Calculated properties

When niobium chromium aluminum carbide (NbCrAlC) [P-6m2] ((11-20) biaxial strain, ε = +2.4%) is calculated with optB88-vdW, the N(E) within ~0.2 eV of E_F is 0.758 states/eV per atom, the strain-induced change in total energy is 15.61 meV atom⁻¹ and the avg. in-plane stress (+ = tension) is 7.709 GPa. When niobium tungsten sulfide (NbWS₄) [Cm] (-4.5% [010] uniaxial strain) is calculated with r²SCAN, the N(E) within ~0.2 eV of E_F is 0.457 states/eV per atom. We ran TPSS on tantalum vanadium nitride (TaVN₂) [P4/mmm] (remark: not the ground state; doubtful) and found that its N(E) within ~0.2 eV of E_F is 0.693 states/eV per atom and its Fermi-surface average of v_F is 4.770 10⁵ m/s. When hafnium zirconium titanium nitride (Hf₂ZrTiN₄) [Pmm2] is calculated with r²SCAN, the N(E) within ~0.2 eV of E_F is 0.346 states/eV per atom. We ran GGA-PBE on platinum cobalt silicide (PtCoSi) [P3m1] and found that its N(E) within ~0.2 eV of E_F is 0.629 states/eV per atom, its spin polarisation of the electronic states near the Fermi level is -39.29 % and its largest local magnetic moment (spin contribution) is 0.756 μB. When HfTi3Si4 [Pmmm] (+1% uniaxial strain along [010]) is calculated with GGA-PBEsol, the N(E) within ~0.2 eV of E_F is 0.566 states/eV per atom, the strain-induced change in total energy is 0.433 meV atom⁻¹ and the tension-positive uniaxial stress is 0.839 GPa. We ran LDA on vanadium tungsten oxide (VWO₅) [I4mm] (using the GeWO₅ cell parameters) and found that its N(E) within ~0.2 eV of E_F is 0.302 states/eV per atom. When zirconium rhodium aluminum antimonide (Zr₂Rh₄AlSb) [R-3m] ((0001) biaxial strain, ε = -1%) is calculated with GGA-PBEsol, the N(E) within ~0.2 eV of E_F is 0.384 states/eV per atom, the strain-induced change in total energy is 2.750 meV atom⁻¹ and the avg. in-plane stress (+ = tension) is -2.780 GPa. We ran GGA-PBE on rhenium molybdenum oxide (ReMoO₆) [P4mm] (+3% [100] uniaxial strain) and found that its N(E) within ~0.2 eV of E_F is 0.167 states/eV per atom. We ran GGA-PBE on rock-salt SiC and found that its N(E) within ~0.2 eV of E_F is 0.151 states/eV per atom and its Fermi-surface average of v_F is 5.057 10⁵ m/s. We ran PW91 on vanadium titanium zirconium nitride (VTi₂ZrN₄) [P2/m] and found that its N(E) within ~0.2 eV of E_F is 0.423 states/eV per atom, its spin polarisation of the electronic states near the Fermi level is -2.22 % and its largest local magnetic moment (spin contribution) is 0.927 μB. We ran r²SCAN on SbGa₃N₂AsP [Cm] and found that its N(E) within ~0.2 eV of E_F is 0.108 states/eV per atom. We ran GGA-PBEsol on TiTaCo₃Al₃ intermetallic [Pmm2] (pressure: 1.5 GPa) and found that its N(E) within ~0.2 eV of E_F is 0.919 states/eV per atom. When tantalum tungsten oxide (TaWO₄) [Cmmm] is calculated with GGA-PBEsol, the N(E) within ~0.2 eV of E_F is 0.436 states/eV per atom. We ran GGA-PBEsol on Hf4WSi5 [R-3m] (at 9 GPa) and found that its N(E) within ~0.2 eV of E_F is 0.316 states/eV per atom. When SrPtAs [P63/mmc] is calculated with GGA-PBE, the N(E) within ~0.2 eV of E_F is 0.646 states/eV per atom. We ran MS2 on Sn₂Ge₅Pb [P3m1] and found that its N(E) within ~0.2 eV of E_F is 0.240 states/eV per atom. When RuRh2CoAl4 [P4mm] (-2.25% biaxial strain in the (001) plane, other dimensions held) is calculated with WC, the N(E) within ~0.2 eV of E_F is 0.278 states/eV per atom. We ran LDA on calcium mercury antimonide (Ca₂HgSb) [Fm-3m] ((111) biaxial strain, ε = +2%) and found that its N(E) within ~0.2 eV of E_F is 0.723 states/eV per atom, its Fermi-surface average of v_F is 5.658 10⁵ m/s and its avg. in-plane stress (+ = tension) is 1.673 GPa. When D023 ZrAl3 [I4/mmm] is calculated with r2SCAN+rVV10, the N(E) within ~0.2 eV of E_F is 0.253 states/eV per atom. When Cu (Fm-3m) is measured, the shear modulus is 48 GPa (fcc), the Young's modulus is 120 GPa (hard drawn), the C11 is 169 GPa (fcc) and the C12 is 121.4 GPa (A1, single crystal, 298 K, adiabatic). When Cu [Fm-3m] is calculated with optB86b-vdW, the N(E) within ~0.2 eV of E_F is 0.297 states/eV per atom, the Fermi-surface average of v_F is 11.06 10⁵ m/s, the Hill shear modulus is 53.00 GPa, the VRH Young's modulus is 142.2 GPa, the C11 is 185.6 GPa and the C12 is 130.9 GPa. We ran optB88-vdW on zirconium titanium nitride (ZrTiN₂) [R-3m] (using the ZrMoN₂ cell parameters) and found that its N(E) within ~0.2 eV of E_F is 0.425 states/eV per atom and its Fermi-surface average of v_F is 6.155 10⁵ m/s. We ran TPSS on tungsten phosphide (WP) [P-6m2] (pressure: 2.5 GPa) and found that its N(E) within ~0.2 eV of E_F is 0.378 states/eV per atom and its Fermi-surface average of v_F is 6.908 10⁵ m/s. When body-centered tetragonal In ((001) biaxial strain, ε = +3.6%) is calculated with PBE+D3(BJ), the N(E) within ~0.2 eV of E_F is 0.484 states/eV per atom, the Fermi-surface average of v_F is 14.31 10⁵ m/s and the avg. in-plane stress (+ = tension) is 0.645 GPa.